Simulation summary

formula; space group; case; method; result
NbSnSe4; #10; -; LAK; electronic DOS in a window of about ±0.4 eV centered on the Fermi energy 0.352 states/eV per atom
AuLiGa; #216; Cu replacing Li (Cu_Li), 12.5% Cu; PBEsol; electronic DOS in a window of about ±0.4 eV centered on the Fermi energy 0.410 states/eV per atom
FeSe(11-20) surface; #194; 7.4 Å film; r2SCAN; "electronic DOS in a window of about ±0.4 eV centered on the Fermi energy 0.822 states/eV per atom; spin polarisation in the vicinity of the Fermi level -20.11 %; largest on-site spin moment 3.009 μ_B"
rock-salt ZrN; Fm-3m; -; AM05; electronic DOS in a window of about ±0.4 eV centered on the Fermi energy 0.321 states/eV per atom
Fe2Ni; #139; under -2% of biaxial strain in the (001) plane; WC; "electronic DOS in a window of about ±0.4 eV centered on the Fermi energy 0.831 states/eV per atom; spin polarisation in the vicinity of the Fermi level -18.82 %; largest on-site spin moment 2.469 μ_B"
Nb2AlC MAX phase; #194; -; RPBE; electronic DOS in a window of about ±0.4 eV centered on the Fermi energy 0.370 states/eV per atom
HfTi2N3; P-3m1; neutral Hf vacancy, 24-atom cell; LAK; electronic DOS in a window of about ±0.4 eV centered on the Fermi energy 0.339 states/eV per atom
Hf3TaC4; #215; -; PBEsol; "electronic DOS in a window of about ±0.4 eV centered on the Fermi energy 0.308 states/eV per atom; Hill-averaged shear modulus GH 53.04 GPa; Hill-averaged Young's modulus 145.2 GPa; frequency of the highest optical mode at Γ in the computed cell 761.6 1/cm; ΔH_mix relative to HfC (F-43m) and TaC (F-43m) -30.37 meV/atom"